Task: estimate the ωB97M-V//r2SCAN+rVV10 result for the reaction N-H* + Sb(NMe2)3 → N-Sb(NMe2)2* + HNMe2 (first ligand exchange) on β-Si3N4(0001) surface with 6.0 NH2/nm² and 6.0 NH/nm² (1.50 nm² supercell) (remark: not checked against measurements).
Answer: adsorption energy before reaction (negative if bound) -0.74 eV, reaction energy (from the separated reactants to the separated products) -0.63 eV, reaction energy (from the separated reactants to the separated products, at the best site found) -0.67 eV and reaction energy (from the separated reactants to the adsorbed products, before desorption) -0.12 eV

Task: estimate the ωB97M-V//r2SCAN+rVV10 result for the reaction AsH3(g) → AsH2* + H* (dissociative adsorption; AsH2 goes to the Ga atom and H to the As atom) at two bonded surface atoms (bare Ga and bare As) on −1.5% biaxially strained clean GaAs(110) (1.31 nm² supercell) (remark: not checked against measurements).
Answer: adsorption energy before reaction (negative if bound) -0.66 eV, reaction energy (from the separated reactants to the product) -0.18 eV and reaction energy (from the separated reactants to the product, at the best site found) -0.75 eV

Task: estimate the RPBE//r2SCAN+rVV10 result for the reaction O-SiMe2(OMe)* + H2O → O-SiMe2(OH)* + MeOH (co-reactant's ligand exchange; following O-H* + SiMe2(OMe)2 → O-SiMe2(OMe)* + MeOH; the grafted Si is bonded to one O of the surface) on OH-terminated α-cristobalite SiO2(101) with 4.9 OH nm⁻² as single silanols (cell area 1.63 nm²) (remark: not checked against measurements).
Answer: adsorption energy before reaction (negative if bound) -0.42 eV, reaction energy (from the separated reactants to the separated products) -0.10 eV, reaction energy (from the separated reactants to the adsorbed products, before desorption) -0.42 eV and desorption energy of the gaseous product 0.32 eV

Q: What does RPBE//r2SCAN+rVV10 give for the etch step (*Ge)GeH2(OH) + H(g) → *Ge• + GeH3(OH)(g) (H• breaking the last Ge-Ge back bond) on Ge(111), with one H on each top Ge atom (1.25 nm² cell) (remark: not checked against measurements)?
A: The adsorption energy before reaction (negative if bound) is 0.04 eV, the reaction energy (from the separated reactants to the separated products) is -1.42 eV, the reaction energy (from the separated reactants to the adsorbed products, before desorption) is -1.29 eV and the desorption energy of the gaseous product is -0.12 eV.

Task: estimate the rev-vdW-DF2//r2SCAN+rVV10 result for the reaction ZnEt2 → ZnEt* + Et* (dissociative adsorption) on monolayer MoS2, with one top S in 16 missing (1.40 nm² supercell) (remark: not checked against measurements).
Answer: adsorption energy before reaction (negative if bound) -0.54 eV and reaction energy (from the separated reactants to the product, at the best site found) 0.48 eV

Q: What does RPBE//r2SCAN+rVV10 give for the reaction C2H4(g) → C2H4* (addition to dangling bonds; one C atom bonds to the bare site) at a bare Si atom on otherwise H-covered 3C-SiC(001)-2×1 (a neighbouring Si bears H, 1.52 nm² cell) (remark: not checked against measurements)?
A: The adsorption energy before reaction (negative if bound) is 0.13 eV and the reaction energy (from the separated reactants to the product) is -0.09 eV.

Q: What does HSE06-D3(BJ)//r2SCAN+rVV10 give for the etch step NF3(g) → F (on 2 Zr) + NF2 (near the surface, with no covalent bond to it) (NF3 breaking its N-F bond) on adsorbate-free m-ZrO2(001) (1.07 nm² supercell) (remark: not checked against measurements; the surface is metastable, as it has a lower form)?
A: The adsorption energy before reaction (negative if bound) is -0.23 eV and the reaction energy (from the separated reactants to the product) is -1.01 eV.

Q: What does RPBE//r2SCAN+rVV10 give for the reaction O-SnMe(NMe2)2* + H2O → O-SnMe(NMe2)(OH)* + HNMe2 (co-reactant's ligand exchange; following O-H* + SnMe(NMe2)3 → O-SnMe(NMe2)2* + HNMe2; the grafted Sn is bonded to one O of the surface) on hydroxylated bixbyite In2O3(111) surface with a bridging OH density of 3.4 nm⁻² (1.78 nm² supercell) (remark: not checked against measurements)?
A: The adsorption energy before reaction (negative if bound) is -0.20 eV, the reaction energy (from the separated reactants to the separated products) is -0.61 eV, the reaction energy (from the separated reactants to the adsorbed products, before desorption) is -0.23 eV and the desorption energy of the gaseous product is -0.38 eV.

Task: estimate the rev-vdW-DF2//r2SCAN+rVV10 result for the reaction SnH4(g) → SnH3* + H* (dissociative adsorption) at the two atoms of the upper terrace's last dimer (bare Si and bare Si) on otherwise H-covered Si(001)-2×1 with rebonded SB steps (4.73 nm² cell) (remark: not checked against measurements).
Answer: adsorption energy before reaction (negative if bound) -0.38 eV and reaction energy (from the separated reactants to the product) -2.36 eV

Task: estimate the HSE06-D3(BJ)//r2SCAN+rVV10 result for the reaction O-H* + InMe2(dmp) → O-InMe(dmp)* + CH4 (first ligand exchange; dmp = 3-dimethylaminopropyl) on hydroxylated wurtzite ZnO(0001) with 5.6×10¹⁴ cm⁻² bridging OH groups (1.08 nm² supercell) (remark: not checked against measurements; the polar slab has an unscreened field).
Answer: adsorption energy before reaction (negative if bound) -1.19 eV, reaction energy (from the separated reactants to the separated products) -1.74 eV, reaction energy (from the separated reactants to the separated products, at the best site found) -2.00 eV, reaction energy (from the separated reactants to the adsorbed products, before desorption) -1.97 eV and desorption energy of the gaseous product 0.23 eV

Q: What does HSE06-D3(BJ)//r2SCAN+rVV10 give for the reaction O-H* + ZrCl4 → O-ZrCl3* + HCl (first ligand exchange) on hydroxylated hexagonal La2O3(0001) surface with 10.0 OH/nm² (1.20 nm² supercell) (remark: not checked against measurements; a more strongly bound state lies off this path; other bonds change too)?
A: The adsorption energy before reaction (negative if bound) is -4.04 eV.

Task: estimate the r2SCAN+rVV10 result for the reaction B2H6 → H* + B2H5* (dissociative adsorption) on bare Al(111) (1.10 nm² cell) (remark: not checked against measurements).
Answer: adsorption energy before reaction (negative if bound) -0.20 eV and reaction energy (from the separated reactants to the product) 0.59 eV

Task: estimate the rev-vdW-DF2//r2SCAN+rVV10 result for the etch step *SbH + HBr(g) → Br (on 1 Ga) + *SbH-H (HBr splitting its H-Br bond; once the site has reacted with 1 HBr) on pristine GaSb(110) (cell area 1.58 nm²) (remark: not checked against measurements).
Answer: adsorption energy before reaction (negative if bound) -0.70 eV and reaction energy (from the separated reactants to the product) -0.60 eV

Q: What does HSE06-D3(BJ)//r2SCAN+rVV10 give for the ligand transfer F* + Al(CH3)3 → CH3* + AlF(CH3)2, which hands CH3 to a top Y atom (originally bonded to 3 O and 3 F) on Y2O3(111) (bixbyite, Ia-3, fluorinated surface, 3.1 F/nm²) (1.94 nm² supercell) (remark: not checked against measurements; the reagent may bind far more strongly at the surface's O)?
A: The adsorption energy before reaction (negative if bound) is -1.93 eV.

Task: estimate the r2SCAN+rVV10 result for the etch step O2(g) → 2 O (each on 1 Ti) (O2 breaking its O-O bond) on clean TiN(100) surface (1.16 nm² supercell) (remark: not checked against measurements).
Answer: adsorption energy before reaction (negative if bound) -3.21 eV and reaction energy (from the separated reactants to the product) -6.16 eV

Task: estimate the ωB97M-V//r2SCAN+rVV10 result for the ligand transfer F* + Si(CH3)3(NMe2) → NMe2* + SiF(CH3)3, which hands NMe2 to a top Al atom (originally bonded to 2 O and 2 F) on fluorinated α-Al2O3(0001) with 10.2 F/nm² (1.37 nm² supercell) (remark: not checked against measurements; the starting site has a lower form).
Answer: adsorption energy before reaction (negative if bound) -1.71 eV, reaction energy (from the separated reactants to the separated products) -0.32 eV, reaction energy (from the separated reactants to the adsorbed products, before desorption) -0.69 eV and desorption energy of the gaseous product 0.37 eV

Task: estimate the rev-vdW-DF2//r2SCAN+rVV10 result for the ligand transfer F* + SOCl2 → Cl* + SOFCl, which hands Cl to a top Al atom (originally bonded to 4 F and 2 O) on amorphous form of AlOF (1.39 nm² supercell) (remark: not checked against measurements; one site of one small amorphous model; the starting site has a lower form).
Answer: adsorption energy before reaction (negative if bound) -0.73 eV, reaction energy (from the separated reactants to the separated products) 0.34 eV and reaction energy (from the separated reactants to the adsorbed products, before desorption) 0.56 eV

Task: estimate the HSE06-D3(BJ)//r2SCAN+rVV10 result for the reaction NH2(g) + H* → NH3(g) (abstraction by a radical) at a surface C atom on H-covered diamond(110) (1.07 nm² cell) (remark: not checked against measurements).
Answer: adsorption energy before reaction (negative if bound) -0.15 eV, reaction energy (from the separated reactants to the separated products) -0.59 eV, reaction energy (from the separated reactants to the adsorbed products, before desorption) -0.81 eV and desorption energy of the gaseous product 0.23 eV

Task: estimate the HSE06-D3(BJ)//r2SCAN+rVV10 result for the ligand transfer F* + TiCl4 → Cl* + TiFCl3, which hands Cl to a top Ga atom (originally bonded to 6 F) on sixfold-coordinated site on GaF3(01-12) (2.01 nm² supercell) (remark: not checked against measurements).
Answer: adsorption energy before reaction (negative if bound) -1.45 eV, reaction energy (from the separated reactants to the separated products) -0.24 eV, reaction energy (from the separated reactants to the adsorbed products, before desorption) -0.82 eV, desorption energy of the gaseous product 0.58 eV and reaction energy (from the separated reactants to the separated products, in the surface's lowest form found) -0.45 eV

Q: What does RPBE//r2SCAN+rVV10 give for the ligand transfer F* + In(CH3)3 → CH3* + InF(CH3)2, which hands CH3 to a top Hf atom (originally bonded to 6 F) on (100) HfF4 surface (1.52 nm² supercell) (remark: not checked against measurements)?
A: The adsorption energy before reaction (negative if bound) is 0.47 eV, the reaction energy (from the separated reactants to the separated products) is 1.05 eV, the reaction energy (from the separated reactants to the adsorbed products, before desorption) is 0.47 eV and the desorption energy of the gaseous product is 0.58 eV.

Task: estimate the r2SCAN+rVV10 result for the reaction Si2H6(g) → Si2H5* + H* (dissociative adsorption; Si2H5 goes to the Ge atom and H to the Si atom) at the two atoms of one dimer (bare Si and bare Ge) on clean Si0.5Ge0.5(001)-(2×1), coherently strained to the Si lattice constant (−2.0%) (2.36 nm² supercell) (remark: not checked against measurements; one random arrangement of the alloy).
Answer: adsorption energy before reaction (negative if bound) -0.61 eV and reaction energy (from the separated reactants to the product) -2.16 eV

Task: estimate the rev-vdW-DF2//r2SCAN+rVV10 result for the reaction O-AlMe2* + H2O → O-AlMe(OH)* + CH4 (co-reactant's ligand exchange; following O-H* + AlMe3 → O-AlMe2* + CH4; the grafted Al is bonded to two O and one OH of the surface) on hydroxylated monoclinic HfO2(001), with 7.6 bridging OH per nm² (1.06 nm² cell) (remark: not checked against measurements).
Answer: adsorption energy before reaction (negative if bound) -0.98 eV, reaction energy (from the separated reactants to the separated products) -1.50 eV, reaction energy (from the separated reactants to the separated products, at the best site found) -2.47 eV, reaction energy (from the separated reactants to the adsorbed products, before desorption) -1.71 eV and desorption energy of the gaseous product 0.21 eV

Q: What does RPBE//r2SCAN+rVV10 give for the reaction SiH2Cl2(g) → SiH2Cl* + Cl* (dissociative adsorption; SiH2Cl goes to the Ge atom and Cl to the Sn atom) at neighbouring atoms of two dimers in one row (bare Ge and bare Sn) on 2×1-reconstructed Ge(001), otherwise H-terminated (2.56 nm² supercell) (remark: not checked against measurements)?
A: The adsorption energy before reaction (negative if bound) is 0.38 eV and the reaction energy (from the separated reactants to the product) is -0.65 eV.

Q: What does rev-vdW-DF2//r2SCAN+rVV10 give for the reaction PH3(g) + CH3* → PH2* + CH4(g) (exchange with a surface group; the molecule's H atom bonds to the surface group's C atom, and the rest of the molecule stays on the surface) at a surface Al atom on otherwise clean AlSb(110) surface (Sb-H at a neighbouring site, 1.61 nm² periodic surface cell) (remark: not checked against measurements)?
A: The adsorption energy before reaction (negative if bound) is -0.92 eV, the reaction energy (from the separated reactants to the separated products) is -0.38 eV, the reaction energy (from the separated reactants to the adsorbed products, before desorption) is -0.56 eV and the desorption energy of the gaseous product is 0.18 eV.